Within r²SCAN+rVV10, Ba₆AuN₂ [No. 12] is found to have a per-atom electron population of the occupied Ba(5p) states of 6.0, a band center ε_5p − E_F of occupied Ba states of -13.94 eV, a per-atom electron population of the occupied Au(5d) states of 9.9, a band center ε_5d − E_F of occupied Au states of -4.60 eV, a per-atom electron population of the occupied N(2p) states of 4.7 and a band center ε_2p − E_F of occupied N states of -1.86 eV.
Within r²SCAN+rVV10, Li₂SnBr₆ [No. 148] is found to have a per-atom electron population of the occupied Sn(5s) states of 1.2, an occupied Sn 5s band center relative to the valence band maximum of -7.15 eV, a per-atom electron population of the occupied Sn(5p) states of 1.9, a per-atom electron population of the occupied Br(4p) states of 5.4 and an occupied Br 4p band center relative to the valence band maximum of -1.32 eV.